Calculated properties

| Compound | System | Method | Nearest nonbonded approach of adsorbate O to surface O [angstrom] |
|---|---|---|---|
| atomic O adsorbed on bare α-quartz SiO2(0001), closed by siloxane bridges | coverage 0.70 per nm² | r2SCAN+rVV10 | 2.58 |